Simulation summary

With HSE06 hybrid DFT, we obtain for a Si vacancy near the interface of SiO2 on the polar faces of 4H-SiC (6.4 Å into the 4H-SiC from interface 2, the C face, (000-1), of 4H-SiC against SiO2, at a site bonded to 4 C) (remark: one site in one model; this method missed its lab check) an isotropic C-13 hyperfine coupling of the atom with the most spin at charge state -2 of 62.7 MHz.